formula  symmetry  case  theory  remark  equilibrium interstitial diffusion activation energy Q in the Nb-rich limit, measured from its lowest-energy site [eV]  equilibrium interstitial diffusion activation energy Q in the N-rich limit, measured from its lowest-energy site [eV]
NbN  P-6m2, no. 187  Fe in solid solution, rich limits from the elemental reference phases or the onset of spontaneous vacancy formation, neglecting secondary compound phases  PBEsol on r²SCAN geometries  not checked against measurements  6.47  9.13